{"formula": "HfTi2GeO8", "sg": "Pm, #6", "case": "neutral hafnium-on-titanium antisite defect (HfTi) (site 1 of 2), 24-atom host supercell", "xc": "DD-RSH-CAM", "calculated maximum bandgap in the neighbourhood of the Fermi energy [eV]": 6.928, "calculated energy gap between occupied and unoccupied states [eV]": 6.928}